Simulation summary

1. In2Te5 (C2/m), sheet, 4 layers: HSE06+D3 calculated E_gap 1.38 eV
2. Hg₂Zn₆S₅Se₃ (R3m, rhombohedral), As-on-Se substitution (site 1 of 3), substituted fraction x = 1/9: vdW-DF-C09 (remark: doubtful: it includes the strain energy of another functional's geometry) substitution energy 1.98 eV
3. CrPt₆Ga (P4/mmm, tetragonal), neutral missing Pt atom (next to 4 Cr and 8 Pt), calculated in a cell of 32 atoms: PBEsol DOS within ~0.4 eV of EF 0.875 states/eV per atom, spin polarization P close to the Fermi level 44.16 %, net spin magnetisation per cell 8.415 μ_B, highest spin moment of any atom 2.394 μ_B
4. AuGa(110) (Pnma, orthorhombic), slab thickness = 6.2 Å: HSE06 WF 4.38 eV
5. Zr₂InAl(110) (P4/mmm, tetragonal), slab thickness = 4.3 Å: HISS calculated E_gap 0.00 eV
6. Sb₂SSeI₂ (Pm, monoclinic), neutral Se antisite on the I site (3-fold site), calculated in a cell of 24 atoms: rVV10 average outward breathing displacement of the defect's nearest neighbours -0.222 Å, greatest distance moved by any host atom 0.274 Å
7. Mg₄GaHg₁₁Te₁₆ (I-42m, tetragonal): r2SCAN calculated maximum bandgap in the neighbourhood of the Fermi energy 0.321 eV, calculated energy of the lowest unoccupied state relative to the highest occupied state 0.000 eV
8. CuFe₂S₃(010) (Pnma, orthorhombic), slab thickness = 14.4 Å: PET-OMAD-S (machine-learned potential) E_surf 0.84 J m-2
9. In₂Ga₂S₃Se₃(100) (C2, monoclinic), slab thickness = 19.0 Å: mBEEF electron affinity (EA) 5.53 eV
10. Pd₅Au₂Zn₂ (C2/m, monoclinic), neutral missing Zn atom, calculated in a cell of 36 atoms: HSE06 DOS within ~0.4 eV of EF 0.344 states/eV per atom
11. InGaZnO₄ (R3m, rhombohedral), W-on-Ga substitution, substituted fraction x = 1/4: HSE06 (remark: doubtful: the moment doesn't fit the electron count, so bands are partly filled on this k-mesh) calculated maximum bandgap in the neighbourhood of the Fermi energy 2.673 eV, calculated energy of the lowest unoccupied state relative to the highest occupied state 0.000 eV, net spin magnetisation per cell 2.25 μ_B, highest spin moment of any atom 1.678 μ_B [expt.: undoped InGaZnO4 (R-3m): band gap 3.5 eV (single crystal)]
12. Co₂AgCu₂Al₅ (Cm, monoclinic), neutral missing Al atom (6-fold site), calculated in a cell of 30 atoms: r2SCAN (remark: doubtful: the average over energy may be far from the value at the Fermi level itself, and can even change the other way) DOS within ~0.4 eV of EF 0.436 states/eV per atom
13. Sr2ZnAsSb (Cmc21): PBEsol ρ 4.985 g/cm³, average nearest-neighbor distance 2.761 Å, lattice parameter a 4.400 Å, b 18.32 Å, c-axis length 7.230 Å, average distance from Sb to its 2 nearest neighbors 2.629 Å
14. Ti₆C₅, film with its surfaces parallel to the (110) planes, ca. 9 Å thick, outermost titanium exchanged for zirconium: HISS DOS within ~0.2 eV of EF 0.344 states/eV per atom
15. MgSc₂Au₄In (R-3m, rhombohedral), neutral In antisite on the Au site (next to 6 Au, 1 In, 3 Mg and 4 Sc), 32-atom supercell, referenced to the pure elements: r2SCAN formation energy 0.75 eV
16. Nb₅C₂ (P-1, triclinic): r2SCAN lattice parameter a 5.478 Å, b 5.717 Å, c-axis length 7.461 Å